Computed values

HSE predicts that a neutral vacant tantalum site (site 1 of 3) in Hf-Ta-W compound HfTa5W6 (C2/m, No. 12) (24 atoms per supercell) has an electronic density of states near the Fermi level (within about 0.4 eV) of 0.793 states/eV per atom. r2SCAN+rVV10 gives scandium sulfide (Sc4S) (R-3m, No. 166) an electronic density of states near the Fermi level (within about 0.2 eV) of 1.221 states/eV per atom. r²SCAN gives zirconium incorporated on the yttrium sublattice in yttrium rhodium gallium silicide (YRh2GaSi) (P4/nmm, No. 129) (1 out of 8) an electronic density of states near the Fermi level (within about 0.4 eV) of 0.460 states/eV per atom. HSE predicts that a (100) film of Ta2WB2 (about 12 Å thick (on the ordered crystal's own axes)) has a WF of 4.26 eV. DFT-LDA predicts that strontium ruthenium osmium oxide (SrRuOsO6) (P312, No. 149) has a maximum spin magnetic moment on a single atom of 0.001 μ_B. GGA-PBEsol predicts that gold incorporated on the rhodium sublattice (site 2 of 3) in strontium magnesium rhodium arsenide (Sr2MgRh4As3) (C222, No. 21) (1 out of 12) has a substitution energy of 1.21 eV. GGA-PBEsol gives a neutral vacant nitrogen site (3-fold site) in RbLaSiC4N8 (I-4, No. 82) (30-atom host supercell, chemical potentials taken from the elemental phases) a ΔE_f of 3.13 eV. GGA-PBEsol predicts that scandium gold germanide (Sc4Au3Ge) (R-3m, No. 166) (remark: without LO-TO splitting) has a highest phonon wavenumber at q = 0 (without LO–TO splitting) of 220 cm⁻¹. HISS gives the (0001) surface of Mn3Ga4 (R-3m) (6.5 Å film) (remark: doubtful: it includes the strain energy of another functional's geometry) a surface energy γ of 0.83 J m⁻². HSE gives manganese incorporated on the silicon sublattice in orthorhombic copper zinc silicon selenide (1 out of 4) a theoretical largest spacing between adjacent energy levels near the Fermi level of 1.238 eV, a theoretical HOMO-LUMO gap of 0.000 eV, a total spin moment m_s of the cell of 3 μ_B and a maximum spin magnetic moment on a single atom of 4.313 μ_B. When undoped Cu2ZnSiSe4 (wurtz-stannite, Pmn21) is measured, the band gap is 2.2 eV (indirect, E parallel to c, extrapolated to 0 K). DFT-LDA predicts that tin incorporated on the indium sublattice (site 1 of 6) in In6AlP6As (R3m, No. 160) (1 out of 18) (remark: doubtful: it includes the strain energy of another functional's geometry) has a substitution energy of 0.99 eV. r²SCAN gives a (100)-oriented surface of Ru-Ir-Co compound Ru2Ir3Co2 (C2/m, No. 12) (13.0 Å thin film) a WF of 4.75 eV. GGA-PBEsol gives copper incorporated on the manganese sublattice in Ta-Mn-Fe compound Ta2MnFe (P4/mmm, No. 123) (1 out of 8) an electronic density of states near the Fermi level (within about 0.4 eV) of 0.706 states/eV per atom, a DOS spin polarization near E_F of 36.19 %, a total spin moment m_s of the cell of 5.994 μ_B and a maximum spin magnetic moment on a single atom of 1.026 μ_B. GGA-PBEsol predicts that a (010)-oriented surface of barium palladium chloride (BaPdCl4) (Pbcn, No. 60) (12.4 Å thin film) has a surface energy γ of 0.22 J m⁻². r²SCAN predicts that a neutral vacant aluminum site (next to 8 Al, 2 Mo and 2 Ta) in Ta-Nb-Mo-Al compound TaNbMoAl9 (Fmm2, No. 42) (36 atoms per supercell) has an electronic density of states near the Fermi level (within about 0.4 eV) of 0.179 states/eV per atom. HSE12s gives a (11-20)-oriented surface of Sc-Au-Cu-Ga compound Sc4Au2CuGa (R-3m, No. 166) (4.7 Å thin film) (remark: doubtful: it includes the strain energy of another functional's geometry) a surface energy γ of 1.27 J m⁻².